Calculated properties

## bare Mo(110) following nitrogen adsorption, 14.3 × 10¹⁴ cm⁻² N added, reaction NH3(g) → N(surface) + 3/2 H2(g), 0.84 nm² cell
RPBE//r2SCAN+rVV10 results
remark: r2SCAN+rVV10 missed its lab check; a rebuilt layer, which a real surface needn't reach
mean energy change of the reaction on going from zero to this coverage: -0.07 eV

## H adsorbed on clean AlN(10-10), coverage 8.6 nm⁻², reaction H(g) → H(surface), 0.93 nm² cell
RPBE//r2SCAN+rVV10 results
remark: not checked against measurements
mean energy change of the reaction on going from zero to this coverage: -3.03 eV